DFT results

At the r²SCAN level, an O vacancy near where Al2O3 meets the (0001) face of 4H-SiC (3.1 Å into amorphous Al2O3 from interface 2 (C face, (000-1), of 4H-SiC), site bonded to 3 Al) (remark: one site in one model; a lower structure may be missing; the same calculation in HSE06 missed its lab check) shows an E(+2/+1) − EV in terms of the 4H-SiC valence band edge of 0.54 eV.
At the r²SCAN level, V_C near SiO2/4H-SiC on the polar (0001) and (000-1) faces (4H-SiC(0001)/SiO2, Si face, interface 1, 1.3 Å inside the SiC, site coordination 4 Si) (remark: one site in one model; a metastable level in HSE06; the same calculation in HSE06 missed its lab check) shows an E(-1/-2) − EV in terms of the 4H-SiC valence band edge of 2.34 eV.